First-principles data

manganese disulfide (No. 227) by MACE-MPA-0 (machine-learned potential) → formation energy -0.6 eV/atom; vs measured: MnS2 (Pa-3): formation enthalpy = -53.5 kcal/mol (298 K)
Mn<sub>3</sub>Pt (No. 223) by HSE06 (remark: doubtful: it includes the strain energy of another functional's geometry) → formation energy -0.2 eV/atom
ScPtSi (No. 109) by r²SCAN → formation energy -1.1 eV/atom
Ba<sub>2</sub>Au<sub>4</sub>CuGe<sub>3</sub> (No. 115) by MS2 (remark: doubtful: it includes the strain energy of another functional's geometry) → formation energy -0.5 eV/atom